Simulation summary

MS2 run on In₃AuCa₃SiGe (P6̄) (remark: doubtful: it includes the strain energy of another functional's geometry) finished: energy of mixing from Ca3AuIn3Ge2 and Ca3AuIn3Si2 in the P-62m structure = 0.456 meV/atom